{"formula": "Mg14YSc", "sg": "P4/mmm", "case": "neutral O interstitial, supercell size: 64 atoms", "xc": "EV93", "density of states within about 0.4 eV of the Fermi level [states/eV per atom]": 0.509}